DFT results

short-circuited capacitor of (001)-oriented monoclinic ZrO₂ (space group P21/c) with (110)-oriented platinum electrodes, d = 8 cation planes, strain-clamped to the polar phase, the 2-fold a axis along the polar phase's long axis, fcc Pt coherently strained to it, sharp single-domain model / PBEsol with a finer k-mesh on r2SCAN+rVV10 geometries (remark: the same calculation in HSE06 missed its lab check; the electrode is strained by up to 5.3%; an electrode reconstructed) / (φ_n,top + φ_n,bottom)/2 1.48 eV / valence band offset to the electrode Fermi level, averaged over both interfaces 2.17 eV
wurtzite Al₀.₆₇Sc₀.₃₃N(0001) film sandwiched between two W(110) electrodes under short-circuit boundary conditions, 8 cation planes thick, ordered alloy with zigzag chains of the rarer cation, bcc W strained to fit the film, abrupt single-domain model, with 1 N added for each outermost cation at its top interface, polarized toward the top interface / LDA on r2SCAN+rVV10 geometries (remark: the same calculation in HSE06 missed its lab check) / E_C − E_F at the interface that the polarisation points away from 0.76 eV / electron Schottky barrier height with polarization pointing toward the interface 1.60 eV / hole Schottky barrier height with polarization pointing away from the interface 2.10 eV / Φ_p (P pointing toward the interface) 1.25 eV
wurtzite-type Zn₀.₆₇Mg₀.₃₃O(0001) capacitor with Al-terminated CoAl(001) electrodes at zero bias, N = 8 cation planes, zigzag-chain ordering of the minority cation, CoAl (CsCl type) strained to the film, monodomain / HSE06 band edges on the r2SCAN+rVV10 line-up (remark: this method missed its lab check; an interface reacted; sensitive to the k-mesh; carriers spilled into the film in r2SCAN+rVV10, so barriers and fields reflect a pinned band edge, not the interface) / E_C − E_F at the interface that the polarisation points away from -0.02 eV / electron Schottky barrier height with polarization pointing toward the interface -0.19 eV / hole Schottky barrier height with polarization pointing away from the interface 3.48 eV / Φ_p (P pointing toward the interface) 3.65 eV
wurtzite-type ZnO(0001) capacitor with Ti-terminated TiC(111) electrodes at zero bias, 8 cation layers thick, rock-salt TiC strained to match the film, single domain / r2SCAN+rVV10 (remark: the same calculation in HSE06 missed its lab check; the electrode is strained by up to 5.7%; an interface reacted; sensitive to the k-mesh; a band edge is near the Fermi level in r2SCAN+rVV10, so carriers may spill into the film) / E_C − E_F at the interface that the polarisation points away from -1.23 eV / electron Schottky barrier height with polarization pointing toward the interface 0.41 eV / hole Schottky barrier height with polarization pointing away from the interface 2.41 eV / Φ_p (P pointing toward the interface) 0.77 eV
short-circuited metal-ferroelectric-metal capacitor of P4mm PbTiO₃(001) with NbO₂-terminated SrNbO₃(001) as the metal, 17 cation planes thick, ending in PbO, cubic perovskite SrNbO3 strained to fit the film, started as one domain, polarity named as it started / TASK on r2SCAN+rVV10 geometries (remark: the same calculation in HSE06 missed its lab check; the film split into two opposed domains, so its polarization and field are only means; the relaxation didn't fully converge; sensitive to the k-mesh; sensitive to spin; carriers spilled into the film in r2SCAN+rVV10, so barriers and fields reflect a pinned band edge, not the interface; rough, as the potential in the film isn't linear) / E_C − E_F at the interface that the polarisation points away from -0.47 eV / electron Schottky barrier height with polarization pointing toward the interface -0.70 eV / hole Schottky barrier height with polarization pointing away from the interface 2.84 eV / Φ_p (P pointing toward the interface) 3.08 eV
TaN/o-Hf₀.₅Zr₀.₅O₂/TaN stack in short circuit ((001)-oriented Pca2_1 film, Ta-terminated (111) electrodes), 8-cation-layer single-domain film, chemically ordered alloy, rock-salt TaN electrodes strained to match it, abrupt interfaces, polarization relative to cubic fluorite, N-enriched top interface (1/2 atom added per outermost cation), polarized toward the bottom electrode / RPBE on r2SCAN+rVV10 geometries (remark: the same calculation in HSE06 missed its lab check; an electrode reconstructed) / E_C − E_F at the interface that the polarisation points away from 0.91 eV / electron Schottky barrier height with polarization pointing toward the interface 1.65 eV / hole Schottky barrier height with polarization pointing away from the interface 3.27 eV / Φ_p (P pointing toward the interface) 2.52 eV
a shorted capacitor of polar (Pca21) Hf0.5Zr0.5O2 (111) between Ru(0001) electrodes, 6 cation planes thick, ordered alloy, hcp Ru strained to fit the film, abrupt single-domain model, polarization counted from cubic fluorite, with Zr in place of all the outermost cations at its top interface, polarized away from the top interface / PBEsol with a finer k-mesh on r2SCAN+rVV10 geometries (remark: the same calculation in HSE06 missed its lab check) / E_C − E_F at the interface that the polarisation points away from 1.57 eV / electron Schottky barrier height with polarization pointing toward the interface 1.73 eV / hole Schottky barrier height with polarization pointing away from the interface 2.45 eV / Φ_p (P pointing toward the interface) 2.29 eV
shorted capacitor of wurtzite Al0.67Sc0.33N (0001) on Mo(110) and under Ru(0001), 8 cation planes thick, ordered alloy with zigzag chains of the rarer cation, bcc Mo and hcp Ru strained to fit the film, abrupt single-domain model, polarized toward the top interface / HSE06 band edges on the r2SCAN+rVV10 line-up (remark: this method missed its lab check) / E_C − E_F at the interface that the polarisation points away from 1.41 eV / electron Schottky barrier height with polarization pointing toward the interface 1.94 eV / hole Schottky barrier height with polarization pointing away from the interface 2.86 eV / Φ_p (P pointing toward the interface) 2.33 eV
wurtzite-type Al₀.₇₅Y₀.₂₅N(0001) capacitor with Hf-terminated HfN(111) electrodes at zero bias, 8 cation layers thick, ordered alloy with minority cations in zigzag chains, rock-salt HfN strained to match the film, abrupt interfaces, single domain / PBEsol with a finer k-mesh on r2SCAN+rVV10 geometries (remark: the same calculation in HSE06 missed its lab check) / E_C − E_F at the interface that the polarisation points away from 0.36 eV / electron Schottky barrier height with polarization pointing toward the interface 0.84 eV / hole Schottky barrier height with polarization pointing away from the interface 2.37 eV / Φ_p (P pointing toward the interface) 1.89 eV
short-circuited Pd(001)/PbZr₀.₅Ti₀.₅O₃(001)/Pd(001) capacitor with a tetragonal P4mm film, 17 cation planes, PbO-ended, ordered alloy, face-centred cubic Pd adopting the film's in-plane lattice, monodomain / RPBE on r2SCAN+rVV10 geometries (remark: the same calculation in HSE06 missed its lab check; an interface reacted) / E_C − E_F at the interface that the polarisation points away from 1.61 eV / electron Schottky barrier height with polarization pointing toward the interface 1.82 eV / hole Schottky barrier height with polarization pointing away from the interface 0.87 eV / Φ_p (P pointing toward the interface) 0.67 eV
short-circuited metal-ferroelectric-metal capacitor of P4mm BaTiO₃(001) with NiO₂-terminated LaNiO₃(001) as the metal, abrupt interfaces, cubic-phase perovskite LaNiO₃ strained to match a single-domain, BaO-terminated film of 17 cation planes / self-consistent HSE06 on r2SCAN+rVV10 geometries (remark: the same calculation in HSE06 missed its lab check; sensitive to spin; a band edge is near the Fermi level in r2SCAN+rVV10, so carriers may spill into the film; a hybrid is unreliable in the metal) / E_C − E_F at the interface that the polarisation points away from 2.70 eV / electron Schottky barrier height with polarization pointing toward the interface 1.58 eV / hole Schottky barrier height with polarization pointing away from the interface 0.61 eV / Φ_p (P pointing toward the interface) 1.73 eV
TaN/o-HfO₂/TaN stack in short circuit ((001)-oriented Pca2_1 film, N-terminated (111) electrodes), t_FE = 8 cation layers, B1-TaN strained to the FE lattice, abrupt monodomain model, P vs. cubic fluorite / RPBE on r2SCAN+rVV10 geometries (remark: the same calculation in HSE06 missed its lab check; an electrode reconstructed) / E_C − E_F at the interface that the polarisation points away from 1.42 eV / electron Schottky barrier height with polarization pointing toward the interface 3.39 eV / Φ_p (P pointing toward the interface) 1.29 eV
orthorhombic (Pca2_1) HfO₂(111) ferroelectric capacitor with Ru(0001) electrodes at zero bias, 6 cation planes thick, hcp Ru strained to fit the film, abrupt single-domain model, polarization counted from cubic fluorite, with 1/2 H added for each outermost cation at its top interface, polarized away from the top interface / TASK on r2SCAN+rVV10 geometries (remark: the same calculation in HSE06 missed its lab check) / E_C − E_F at the interface that the polarisation points away from 2.82 eV / electron Schottky barrier height with polarization pointing toward the interface 2.85 eV / hole Schottky barrier height with polarization pointing away from the interface 3.00 eV / Φ_p (P pointing toward the interface) 2.96 eV
orthorhombic (Pca2_1) HfO₂(001) ferroelectric capacitor with Mo(110) electrodes at zero bias, 8 cation planes thick, bcc Mo strained to fit the film, abrupt single-domain model, polarization counted from cubic fluorite, with 1/2 N added for each outermost cation at its top interface, polarized away from the top interface / PBEsol with a finer k-mesh on r2SCAN+rVV10 geometries (remark: the same calculation in HSE06 missed its lab check) / E_C − E_F at the interface that the polarisation points away from 1.66 eV / electron Schottky barrier height with polarization pointing toward the interface 2.10 eV / hole Schottky barrier height with polarization pointing away from the interface 2.74 eV / Φ_p (P pointing toward the interface) 2.30 eV
wurtzite-type Zn₀.₆₇Mg₀.₃₃O(0001) capacitor with Al-terminated RuAl(001) electrodes at zero bias, 8 cation layers thick, ordered alloy with zigzag minority-cation chains, CsCl-type RuAl strained to match the film, abrupt interfaces, single domain / HSE06 band edges on the r2SCAN+rVV10 line-up (remark: this method missed its lab check; the electrode is strained by up to 5.9%; sensitive to the k-mesh; carriers spilled into the film in r2SCAN+rVV10, so barriers and fields reflect a pinned band edge, not the interface) / E_C − E_F at the interface that the polarisation points away from 0.09 eV / electron Schottky barrier height with polarization pointing toward the interface -0.24 eV / hole Schottky barrier height with polarization pointing away from the interface 3.37 eV / Φ_p (P pointing toward the interface) 3.70 eV
Pca2_1 Hf₀.₅Zr₀.₅O₂(111) ferroelectric capacitor with Rh(111) electrodes under short-circuit boundary conditions, 6 cation planes thick, ordered alloy, fcc Rh strained to fit the film, abrupt single-domain model, polarization counted from cubic fluorite, with 1/2 F added for each outermost cation at its top interface, polarized away from the top interface / PBEsol on r2SCAN+rVV10 geometries (remark: the same calculation in HSE06 missed its lab check) / E_C − E_F at the interface that the polarisation points away from 1.84 eV / electron Schottky barrier height with polarization pointing toward the interface 1.92 eV / hole Schottky barrier height with polarization pointing away from the interface 2.21 eV / Φ_p (P pointing toward the interface) 2.13 eV
a shorted capacitor of polar (Pca21) ZrO2 (001) between Mo(110) electrodes, 8 cation planes thick, bcc Mo strained to fit the film, abrupt single-domain model, polarization counted from cubic fluorite, with 1/2 O removed and 1/2 F added for each outermost cation at its top interface, polarized toward the top interface / PBEsol with a finer k-mesh on r2SCAN+rVV10 geometries (remark: the same calculation in HSE06 missed its lab check) / E_C − E_F at the interface that the polarisation points away from 1.22 eV / electron Schottky barrier height with polarization pointing toward the interface 1.38 eV / hole Schottky barrier height with polarization pointing away from the interface 2.62 eV / Φ_p (P pointing toward the interface) 2.46 eV
w-GaN(0001) capacitor with MoO₂-terminated SrMoO₃(001) electrodes under short-circuit boundary conditions, 8 cation layers thick, cubic perovskite SrMoO₃ strained to match the film, single domain with abrupt interfaces / RPBE on r2SCAN+rVV10 geometries (remark: the same calculation in HSE06 missed its lab check; a band edge is near the Fermi level in r2SCAN+rVV10, so carriers may spill into the film; in GaN, electron barriers came out too high and hole barriers too low) / E_C − E_F at the interface that the polarisation points away from 1.28 eV / electron Schottky barrier height with polarization pointing toward the interface 0.15 eV / hole Schottky barrier height with polarization pointing away from the interface 0.76 eV / Φ_p (P pointing toward the interface) 1.88 eV
wurtzite Al₀.₆₇Sc₀.₃₃N(0001) film sandwiched between two Mo(110) electrodes under short-circuit boundary conditions, 8 cation planes thick, ordered alloy with zigzag chains of the rarer cation, bcc Mo strained to fit the film, abrupt single-domain model, with Hf in place of all the outermost cations at its top interface, polarized toward the top interface / TASK on r2SCAN+rVV10 geometries (remark: the same calculation in HSE06 missed its lab check) / E_C − E_F at the interface that the polarisation points away from 1.21 eV / electron Schottky barrier height with polarization pointing toward the interface 1.40 eV / hole Schottky barrier height with polarization pointing away from the interface 2.66 eV / Φ_p (P pointing toward the interface) 2.47 eV
short-circuited capacitor of tetragonal P4mm BaTiO₃ (001) between a SrO-terminated SrRuO₃(001) bottom electrode and an Au(001) top electrode, TiO₂-ended film 17 cation planes thick, cubic perovskite SrRuO₃ and fcc Au in-plane matched to the film, abrupt single-domain, down-polarized state reached by spontaneous switching from up / r2SCAN+rVV10 (remark: the same calculation in HSE06 missed its lab check; sensitive to the k-mesh; a band edge is near the Fermi level in r2SCAN+rVV10, so carriers may spill into the film) / E_C − E_F at the interface that the polarisation points away from 0.17 eV / electron Schottky barrier height with polarization pointing toward the interface 0.16 eV / hole Schottky barrier height with polarization pointing away from the interface 2.05 eV / Φ_p (P pointing toward the interface) 2.07 eV
TiN/o-Hf₀.₅Zr₀.₅O₂/TiN stack in short circuit ((001)-oriented Pca2_1 film, Ti-terminated (111) electrodes), 8 cation planes thick, ordered alloy, rock-salt TiN strained to fit the film, abrupt single-domain model, polarization counted from cubic fluorite, with 1/2 O removed and 1/2 F added for each outermost cation at its top interface, polarized toward the top interface / TASK on r2SCAN+rVV10 geometries (remark: the same calculation in HSE06 missed its lab check) / E_C − E_F at the interface that the polarisation points away from 1.15 eV / electron Schottky barrier height with polarization pointing toward the interface 0.95 eV / hole Schottky barrier height with polarization pointing away from the interface 4.20 eV / Φ_p (P pointing toward the interface) 4.40 eV
short-circuited Co(0001)/wurtzite Al₀.₆₇Sc₀.₃₃N(0001)/Co(0001) capacitor, hcp cobalt contacts strained to fit a film 8 cation layers thick, ordered alloy with the less common cation in zigzag chains, sharp interfaces, single polarization domain / PBEsol on r2SCAN+rVV10 geometries (remark: the same calculation in HSE06 missed its lab check; an electrode reconstructed) / E_C − E_F at the interface that the polarisation points away from 1.19 eV / electron Schottky barrier height with polarization pointing toward the interface 1.27 eV / hole Schottky barrier height with polarization pointing away from the interface 1.63 eV / Φ_p (P pointing toward the interface) 1.55 eV
a shorted capacitor of polar (Pca21) ZrO2 (001) between Ti-ended TiN(111) electrodes, 8 cation planes thick, rock-salt TiN strained to fit the film, abrupt single-domain model, polarization counted from cubic fluorite, with 1/2 O removed and 1/2 N added for each outermost cation at its top interface, polarized toward the top interface / spin-polarized r2SCAN+rVV10 on geometries relaxed without spin (remark: the same calculation in HSE06 missed its lab check; a band edge is near the Fermi level in r2SCAN+rVV10, so carriers may spill into the film; electrons in the film probably pin an interface's barrier) / E_C − E_F at the interface that the polarisation points away from 0.82 eV / electron Schottky barrier height with polarization pointing toward the interface 0.20 eV / hole Schottky barrier height with polarization pointing away from the interface 3.62 eV / Φ_p (P pointing toward the interface) 4.23 eV
short-circuited Pt(001)/BaTiO₃(001)/Pt(001) capacitor with a tetragonal P4mm film, 17 cation planes, BaO termination, platinum (fcc) strained to fit the film, abrupt single-domain model, strontium replacing every outermost cation at the top interface, polarization pointing to the top / TASK on r2SCAN+rVV10 geometries (remark: the same calculation in HSE06 missed its lab check) / E_C − E_F at the interface that the polarisation points away from 0.84 eV / electron Schottky barrier height with polarization pointing toward the interface 0.75 eV / hole Schottky barrier height with polarization pointing away from the interface 1.78 eV / Φ_p (P pointing toward the interface) 1.87 eV